compound, case, theory, Bader charge of the reacting W atom at the transition state [e], Bader charge of the reacting Mo atom at the transition state [e], Bader charge of the reacting N atom at the transition state [e]
clean (110) surface of tungsten, "reaction Mo(NtBu)2(NMe2)2 → Mo(NtBu)2(NMe2)* + NMe2* (Mo(NtBu)2(NMe2)2 = bis(tert-butylimido)bis(dimethylamido)molybdenum) at a full inhibitor layer of 3-hexyne (bound by hexyne → C6H9* + ½ H2; 3.4 per nm²), slab cell with a surface area of 1.48 nm²", r2SCAN+rVV10, 0.65, 2.08, -1.18